DFT results

* lanthanum yttrium scandium sulfide La3YSc4S12 [#6]: MS0 calculated band gap E_g 2.4 eV
* rubidium potassium thallium bromide RbK2TlBr4 [#10], +3.6% biaxial strain parallel to (001): RS-DDH+SOC calculated band gap E_g 5.7 eV
* MgSiSe3 [R-3]: DFT-LDA calculated band gap E_g 0.7 eV
* Ba-Al compound BaAl2 [#227]: HSE06 hybrid DFT calculated band gap E_g 0.0 eV
* silver lead sulfide Ag2PbS3 [#36]: r2SCAN meta-GGA (remark: doubtful: the gap is so narrow that the bands may be crossed or inverted) calculated band gap E_g 0.0 eV
* ordered Mg0.4Hg0.2Zn0.4S [#119], at 1.5 GPa: r2SCAN meta-GGA calculated band gap E_g 2.0 eV
* calcium platinum hydride CaPtH2 [#166]: DFT-LDA calculated band gap E_g 0.5 eV
* GaB2P3 [P3m1]: HSE06 hybrid DFT calculated band gap E_g 0.7 eV
* Al5P4Sb [R3m], +1% biaxial strain in the (0001) plane, other dimensions held: HSEsol calculated band gap E_g 0.6 eV
* V-Cu compound VCu4 [#12]: HISS (remark: not the ground state) calculated band gap E_g 0.0 eV
* CoSb2 [I4/mcm]: r2SCAN meta-GGA calculated band gap E_g 0.0 eV [experiment: CoSb2 (P21/c): band gap = 0.17 eV (thermal gap)]
* lithium lead antimonide LiPbSb [#216]: HSE06 hybrid DFT calculated band gap E_g 0.0 eV
* FeRu2In [R-3m]: HSE06 hybrid DFT calculated band gap E_g 0.0 eV
* barium magnesium phosphide BaMg2P2 [#164]: DFT (PBEsol) calculated band gap E_g 1.1 eV
* LiTaF6 (lithium hexafluorotantalate) [#225]: DD-PBE0 calculated band gap E_g 12.5 eV
* Cd3ZnS2Te2 [P3m1], at 6 GPa: r2SCANh calculated band gap E_g 1.1 eV
* hafnium aluminum silicide Hf2AlSi2 [#71], biaxially strained by +1.6% in the (010) plane, cell otherwise fixed: DFT-LDA calculated band gap E_g 0.0 eV
* Ga2Al3PSb4 [R3m], +3% shear strain between [0001] and [11-20]: HSE06 hybrid DFT calculated band gap E_g 0.6 eV
* K2ZrBr5I [#107]: DD-RSH-CAM calculated band gap E_g 5.0 eV
* ordered In0.25Ga0.25Al0.5N [#166], biaxially strained by +2% in the (0001) plane, cell otherwise fixed: RS-DDH calculated band gap E_g 3.0 eV
* Au3VSe4 [P-43m], -0.75% biaxial strain in the (110) plane: HSE06 hybrid DFT calculated band gap E_g 1.3 eV
* TaW3Ru2 [Cmm2]: PBEsol+DMFT calculated band gap E_g 0.0 eV
* Zr-Au-Sn compound Zr6AuSn [#200]: DFT (PBEsol) calculated band gap E_g 0.0 eV
* La4Se3SCl4 [#6], +1.2% biaxial strain parallel to (001): r2SCAN+D3(BJ) calculated band gap E_g 1.8 eV
* CsVOBr2Cl2 [#5]: WC calculated band gap E_g 0.9 eV
* sodium tin hydride NaSnH [#11]: HSE12 calculated band gap E_g 0.5 eV
* PbHg5Se2Te4 [#8], at 2 GPa: HSE06 hybrid DFT calculated band gap E_g 0.6 eV
* KSnFI2 [#11], biaxially strained by +3% in the (001) plane, cell otherwise fixed: DFT-LDA calculated band gap E_g 2.4 eV
* lead iron oxide PbFeO3 [#221]: HSE06 hybrid DFT calculated band gap E_g 0.0 eV
* europium iridium germanide EuIr2Ge2 [#139], keeping the CaIr2Ge2 lattice: DFT (PBEsol) calculated band gap E_g 0.0 eV
* full-Heusler MnCo2Si: DFT (PBEsol) calculated band gap E_g 0.0 eV [experiment: band gap = 0 eV (full-Heusler, metallic, no gap)]
* sanmartinite (zinc tungsten oxide): evGW0@r2SCAN calculated band gap E_g 4.9 eV